Calculated properties

## tungsten disilicide [I4/mmm, tetragonal], additional atom of tin, kick-out configuration on an Si site
r²SCAN results
Sn magnetic moment: 0 Bohr magnetons
V<sub>rel</sub>: 28.0 Å3
d<sub>min</sub>(Sn-W): 2.69 Å
d<sub>min</sub>(Sn-Si): 2.71 Å